three-pulse thermal ALD process for Ti5Si3 with TiCl4 first, SiHCl3 second and H2 third on Si- and Ti-co-terminated Ti5Si3(0001), doses: 10 Pa for 2 s then 100 Pa for 10 s then 100 Pa for 10 s, with 5 s purges by a mean-field microkinetic model on rev-vdW-DF2 (worse than guessing on published processes) (remark: this model missed its lab check; some by-products' volatility is assumed; etching; that may be false, as this functional puts deposition too far uphill; the amount may depend on the film's assumed reach) => net number of Si atoms deposited per unit area per cycle at 300 °C -5.6 atoms/nm², net number of Ti atoms deposited per unit area per cycle at 300 °C -9.4 atoms/nm², net number of Si atoms deposited per unit area per cycle at 400 °C -5.6 atoms/nm², net number of Ti atoms deposited per unit area per cycle at 400 °C -9.4 atoms/nm²
gaseous Mo(CO)4(NMe3), name: tetracarbonyl(trimethylamine)molybdenum by G0W0@ωB97X-D3(BJ)//ωB97X-D3(BJ) (remark: not checked against measurements) => BE of occupied level 19 (levels counted from the highest, degeneracies grouped) 29.9 eV, BE of occupied level 20 (levels counted from the highest, degeneracies grouped) 33.0 eV, BE of occupied level 21 (levels counted from the highest, degeneracies grouped) 33.9 eV
Ta diffusion along the [1-100] symmetric tilt boundary with a (11-22) boundary plane in hcp Ru by RPBE (remark: the same calculation in r2SCAN missed its lab check) => Q along [1-100] (formation + migration) 3.97 eV, Q along [11-2-3] (formation + migration) 3.46 eV, activation energy difference relative to bulk diffusion, along the easiest direction -1.29 eV, Ea,gb(min) − Ea,bulk + ΔE_seg -1.61 eV
clean InAs(110), etch step SF4(g) → 2 F (each on 1 In) + SF2 (on 1 As) (SF4 breaking its S-F bond), 1.57 nm² slab cell by RPBE//r²SCAN+rVV10 (remark: not checked against measurements; the saddle may be that of another motion) => activation energy from the initial state 0.24 eV, transition-state energy relative to the separated reactants 0.24 eV, barrier height for the reverse reaction 0.97 eV